Q: What does DD-r2SCANH give for Na2InBO4 (I-4)?
A: The calculated lowest direct band-gap energy E_dir is 5.856 eV.

Task: estimate the PET-OMAD-S (machine-learned potential) result for the cesium niobium iodide Cs2NbI6 (Fm-3m).
Answer: incompressibility 12 GPa